Computed values

tetragonal K$_{2}$Na$_{2}$Cd$_{4}$BiAs$_{3}$ [I4mm, #107] by HSE06 (remark: doubtful: it includes the strain energy of another functional's geometry) → energy of mixing from KNaCd2Bi2 and KNaCd2As2 in the P4mm structure 18.08 meV/atom